Simulation summary

AcP in P6$_3$/mmc, no. 194 by the relaxation of a second structure type (r2SCAN+rVV10) -> DFT bandgap shift ΔE$_g$ on going to the rocksalt phase -0.36 eV, ΔV/V$_0$ (original phase → B1) -16.7 %
zinc-blende AlAs in F$\bar{4}$3m, no. 216 by the relaxation of a second structure type (r2SCAN) -> DFT bandgap shift ΔE$_g$ on going to the rocksalt phase -1.81 eV, ΔV/V$_0$ (original phase → B1) -20.6 %